Calculated properties

r²SCAN+rVV10 run on Pb2MgF6 (space group P2_1) finished: atomic volume = 14 Å³/atom